First-principles data

Crystal & Symmetry & Theory & Density of states within about 0.4 eV of the Fermi level [states/eV per atom] & Spin polarisation near the Fermi level [%] & Largest spin moment on one atom [μB] \\
\hline
orthorhombic CoMnO4 & No. 74 & PBEsol & 0.676 & -31.28 & 2.495 \\